Calculated properties

Crystal	Space group	System	Functional	Remark	Closest tantalum–indium distance, charge state +2 [Å]
zinc-blende InSb	F-43m	interstitial Ta	DD-RSH-CAM	this charge state isn't settled	3.02